Simulation summary

AgLaTe2 [R-3m] by HSE06 -> mean electron effective mass 0.52 m_e
YV2Ge2 [I4/mmm, #139] by LAK -> density of states within about 0.2 eV of the Fermi level 0.350 states/eV per atom
Ir4Pd [I4/m, #87] by r2SCAN -> density of states within about 0.4 eV of the Fermi level 1.048 states/eV per atom, highest zone-centre vibration of the computed cell 211.5 cm⁻¹
Co3NiSi8 [Pm-3m] by MS-B86bl -> volume 12.7 Å³/atom
Ge3SeTe2 [P3m1, #156], (0001) plane strained biaxially by +2.4% by PET-OMat-S (machine-learned potential) -> volume 27.3 Å³/atom
IrWO5 [I4mm, #107] by r2SCAN -> volume 17.6 Å³/atom
GaSeH [P1, #1] by r2SCAN+D3(BJ) -> volume 21.1 Å³/atom
Ga3AsSb2 [Imm2, #44] by r2SCAN -> volume 26.7 Å³/atom
NaLi2SeCl [I4mm, #107] by PBEsol (remark: without LO-TO splitting) -> highest zone-center phonon frequency 413 cm-1
Nb3Ge (niobium-germanium) [Pm-3m, #221] by RPA@r2SCAN -> formation energy -0.25 eV/atom
BaSr2SnC [P4/mmm] by PBEsol -> elastic constant C33 39.38 GPa, elastic constant C44 25.05 GPa, Drude plasma energy (mean over directions) 3.773 eV, Drude plasma energy (in the basal plane) 2.236 eV, Drude plasma energy (along c) 5.719 eV, resistivity times mean free path, ρλ (mean over directions) 16.73 10⁻¹⁶ Ω m²
BaSnO3 (barium stannate) [Imma, #74] by GW (G₀W₀@r2SCAN) -> computed band gap 2.78 eV; vs observed: BaSnO3 (perovskite, Pm-3m): band gap = 3.0 eV (approximate)